{"compound": "Rb2Li2GeO4", "space_group": "C2/m", "method": "optB88-vdW", "electron effective mass m* [mₑ]": 0.40}
{"compound": "LiIrSe₂", "space_group": "R3̄m", "method": "BEEF-vdW", "compression modulus [GPa]": 59}